Calculated properties

| Crystal | Space group | Functional | L* | a* | CIELAB b* (+ yellow, − blue) | CIELAB chroma C* |
|---|---|---|---|---|---|---|
| ordered SrAg₂In₀.₅Al₁.₅ | P4̄m2 | r²SCAN | 88 | -2 | 7 | 7 |
| barium zinc gallium germanide (Ba₂Zn₄Ga₃Ge) | P4̄m2 | r²SCAN | 77 | 1 | -1 | 1 |
| Ce-Pd-Al compound CePdAl | P6̄2m | r²SCAN | 79 | -1 | 10 | 10 |
| Nb-Ni-Ga compound Nb₂Ni₉Ga | P4/mmm | r²SCAN | 83 | 0.00 | 0.00 | 0.00 |
| Ba-In compound BaIn₃ | Cmcm | r²SCAN | 85 | -2 | 0.00 | 2 |
| UOs2 | P63/mmc | r²SCAN | 83 | 1 | 1 | 1 |
| Ti-Nb-In compound TiNb₃In | C2/m | r²SCAN | 81 | 0.00 | 4 | 4 |
| Sr2Pd3AuAl4 | P-4m2 | r²SCAN | 88 | -2 | 7 | 7 |
| ScNi3Ga2 | P6/mmm | r²SCAN | 75 | 0.00 | 9 | 9 |
| La-Pd-Pt-Sn compound La₂PdPt₄Sn₃ | P4̄m2 | r²SCAN | 76 | -2 | 9 | 9 |
| Zr-Pd-Zn compound Zr₂PdZn₃ | Fmmm | r²SCAN | 83 | 1 | 5 | 5 |
| Ti-Pd-Pt compound TiPd₂Pt₉ | P4/mmm | r²SCAN | 87 | 0.00 | 5 | 5 |
| Y3CuAu2Cd2In | Amm2 | r²SCAN | 79 | 2 | 6 | 6 |
| strontium palladium indium germanide (SrPdIn₂Ge) | I4mm | r²SCAN | 82 | -4 | 0.00 | 4 |
| Pd-Cu-Ga compound Pd₆Cu₂Ga | Fmmm | r²SCAN | 82 | 1 | 5 | 6 |
| La4ThP5 | I4/m | r²SCAN+rVV10 | 64 | 1 | 2 | 3 |
| Sr-Ca-La-Pd compound SrCa₂LaPd | P4/mmm | r²SCAN | 82 | -6 | 8 | 10 |
| Mg4PdPt15 | P4/mmm | r²SCAN | 85 | 1 | 3 | 3 |
| Ta-Nb-Ni compound Ta₅Nb₂Ni₆ | R3̄m | r²SCAN | 79 | 3 | -1 | 3 |
| calcium scandium platinum silicide (Ca₂ScPt₇Si₃) | I4̄m2 | r²SCAN | 80 | -1 | 4 | 4 |
| chromium manganese silicide (Cr₅MnSi₂) | P4̄m2 | r²SCAN | 81 | 0.00 | 0.00 | 1 |
| magnesium nickel arsenide (Mg₆Ni₁₆As₇) | Fm3̄m | r²SCAN | 76 | 0.00 | 0.00 | 0.00 |
| Cu-Zn compound CuZn₈ | I4/mmm | r²SCAN | 96 | -1 | 3 | 3 |
| barium silver titanium oxide (Ba₄AgTi₃O₁₂) | Im3̄m | r²SCAN | 37 | 4 | -14 | 15 |